formula  space group  system  theory  volume [Å³/atom]
Cd₂Hg₃ZnTe₆ (cadmium mercury zinc telluride)  P3m1, #156  P3m1 order with 30% unlike pairs  Stillinger-Weber (force field)  32.8
rocksalt tin arsenide  Fm3̄m, #225  at 3 GPa  MACE-MPA-0 (machine-learned potential)  23.0